Simulation summary

Within r2SCAN+rVV10, Tl$_{2}$GeCl$_{4}$F$_{2}$ [C2/m] is found to have a calculated min. direct gap of 3.68 eV and a calculated band gap with SOC of 3.35 eV.